Computed values

Formula & System & Functional & Remark & Gibbs free energy barrier at 25 °C (largest rise from the reactants or any preceding minimum) [kJ mol⁻¹] & log10 k (Eyring, per bond, k in s⁻¹, 25 °C, 1 M etchant) \\
\hline
the aqueous cleavage of the Ti-O bond of TiF3-OTi(OH)3 (a cluster model of TiO2) by OH⁻ & 3 further explicit waters, etchant at 1 mol/L, hydrolysis & ωB97M-V/SMD//B3LYP-D4 & this method missed its lab check; rough, as its top isn't a saddle; the metal has fewer neighbors than in many solids, so may react far more easily than its film; the metal may hold too few waters; ωB97M-V's barriers on metals are below measured ones; forms with a further bridge, which can be much lower, were left out & 28.0 & 7.9 \\